First-principles data

1. ScHf₂Zr₅ [I4/mmm]: r²SCAN average Bader charge of Sc 1.18 e, average Bader charge of Hf -0.74 e, average Bader charge of Zr 0.06 e
2. Hf₃Cu₂In₃ [P6̄2m]: r²SCAN average Bader charge of Hf 1.28 e, average Bader charge of Cu -1.12 e, average Bader charge of In -0.53 e
3. Ti2Cu2AuZn2 [R-3m]: r²SCAN average Bader charge of Ti 1.20 e, average Bader charge of Cu -0.58 e, average Bader charge of Au -1.21 e, average Bader charge of Zn -0.02 e
4. La₂GaBi₄ [P4̄m2]: r²SCAN+rVV10 average Bader charge of La 1.46 e, average Bader charge of Ga -0.16 e, average Bader charge of Bi -0.69 e
5. SrSn₃S₄ [Pm]: r²SCAN+rVV10 average Bader charge of Sr 1.53 e, average Bader charge of Sn 0.99 e, average Bader charge of S -1.12 e
6. calcite-type SrCO₃: r²SCAN average Bader charge of Sr 1.70 e, average Bader charge of C 2.36 e, average Bader charge of O -1.35 e
7. SrPt2Si [P6222]: r²SCAN average Bader charge of Sr 1.43 e, average Bader charge of Pt -1.37 e, average Bader charge of Si 1.30 e
8. CaY2S3 [Immm]: r²SCAN average Bader charge of Ca 1.42 e, average Bader charge of Y 1.77 e, average Bader charge of S -1.66 e
9. Sr2AtO6H [P1]: r²SCAN average Bader charge of Sr 1.67 e, average Bader charge of At 3.23 e, average Bader charge of O -1.20 e, average Bader charge of H 0.62 e
10. Ag₂Te₂S [C2/m]: r²SCAN+rVV10 average Bader charge of Ag 0.27 e, average Bader charge of Te 0.04 e, average Bader charge of S -0.62 e
11. Mg₃HfZn₄ [I4/mmm]: r²SCAN average Bader charge of Mg 1.54 e, average Bader charge of Hf 1.07 e, average Bader charge of Zn -1.42 e
12. Zr₆VZn₅ [Cmmm]: r²SCAN average Bader charge of Zr 1.03 e, average Bader charge of V -0.50 e, average Bader charge of Zn -1.14 e
13. VNi6Cu [P-6m2]: r²SCAN average Bader charge of V 1.13 e, average Bader charge of Ni -0.20 e, average Bader charge of Cu 0.10 e
14. AuGaCr₄S₈ [F4̄3m]: r²SCAN average Bader charge of Au 0.24 e, average Bader charge of Ga 1.33 e, average Bader charge of Cr 1.40 e, average Bader charge of S -0.90 e
15. PdCuGa [C2/m]: r²SCAN average Bader charge of Pd -0.52 e, average Bader charge of Cu 0.06 e, average Bader charge of Ga 0.46 e
16. La₂Pt₃Zn₆ [P6̄2m]: r²SCAN average Bader charge of La 1.65 e, average Bader charge of Pt -1.38 e, average Bader charge of Zn 0.14 e
17. Na₂Ag₂PuTe₄ [C2/m]: r²SCAN+rVV10 average Bader charge of Na 0.86 e, average Bader charge of Ag 0.05 e, average Bader charge of Pu 1.57 e, average Bader charge of Te -0.85 e
18. Ba3Ti2O6 [I4/mmm]: r²SCAN+U average Bader charge of Ba 1.48 e, average Bader charge of Ti 1.91 e, average Bader charge of O -1.38 e
19. NaPdUS₃ [Cmcm]: r²SCAN average Bader charge of Na 0.89 e, average Bader charge of Pd -0.02 e, average Bader charge of U 2.08 e, average Bader charge of S -0.98 e
20. CsYMgS₃ [Cmcm]: r²SCAN+rVV10 average Bader charge of Cs 0.83 e, average Bader charge of Y 2.03 e, average Bader charge of Mg 1.66 e, average Bader charge of S -1.51 e
21. Ba₂SrIn₂O₆ [I4/mmm]: r²SCAN average Bader charge of Ba 1.54 e, average Bader charge of Sr 1.61 e, average Bader charge of In 1.83 e, average Bader charge of O -1.39 e
22. K2CoCl4 [P21/c]: r²SCAN+U+rVV10 average Bader charge of K 0.87 e, average Bader charge of Co 1.22 e, average Bader charge of Cl -0.74 e
23. Zn₂MnTa₂O₈ [C2/c]: r²SCAN+U average Bader charge of Zn 1.36 e, average Bader charge of Mn 1.62 e, average Bader charge of Ta 2.98 e, average Bader charge of O -1.29 e
24. BaRu2O6 [Pbam]: r²SCAN average Bader charge of Ba 1.66 e, average Bader charge of Ru 2.14 e, average Bader charge of O -0.99 e